DFT results

Q: What does r2SCAN+rVV10 give for C3H3BrN2O3 (P21/m) (at 2 GPa)?
A: The volume per atom is 10 A^3/atom.